Computed values

zinc-blende cadmium telluride, Ba replacing Cd by DD-RSH-CAM (remark: a charge may not be stable; a further charge may be stable) -> highest stable charge 2 e, lowest stable charge 0.00 e
MgZn3Se4 (P-43m), interstitial Na, an ordered alloy by HSE (remark: a lower state may be missing; this method missed its lab check) -> highest stable charge 1 e, lowest stable charge 0.00 e
rock-salt PbSe (Fm-3m), Sb on Pb's site by r2SCAN+rVV10 with HSE06 band edges (remark: a further charge may be stable; this method missed its lab check) -> highest stable charge 1 e, lowest stable charge 0.00 e
luzonite Ga0.75Al0.25As, S replacing As, alloy with an ordered atomic arrangement by DD-RSH-CAM (remark: this method missed its lab check) -> highest stable charge 1 e, lowest stable charge 0.00 e
ordered AlSb0.125As0.875 (F-43m), W replacing Al, site 16e of an ordered alloy, neighbours 3×As and 1×Sb, ⟨d⟩ = 2.49 Å by HSE -> highest stable charge 1 e, lowest stable charge 0.00 e
Zn4SeS3 (P-43m), I on S's site, an ordered alloy by HSE (remark: this method missed its lab check) -> highest stable charge 1 e, lowest stable charge 0.00 e